Simulation summary

hydroxyl-covered monoclinic HfO2(-111) with OH densities of 2.3 nm⁻² (terminal) and 2.3 nm⁻² (bridging), surface Hf atom (bonded to 6 O, and to N of the adsorbate; 1.8 Å below the adsorbate-free surface's top heavy atom) beside the adsorbed product of the step O-Zr(C5H5)(NMe2)2* + H2O → O-Zr(C5H5)(NMe2)(OH)* + HNMe2 (earlier: ZrCp(NMe2)3 binds at O-H and loses NMe2 as HNMe2), adsorption density 0.76 nm⁻² | r²SCAN ΔSCF on r²SCAN+rVV10 geometries (remark: its lab check passed, but had no case like this; its calibration, in a metal, may not carry over; the product may have lower forms; less sure for a transition metal in a compound) | Hf 4f7/2 binding energy (referenced to the vacuum level of the adsorbate-free surface, calibrated to one measured line): 21.35 eV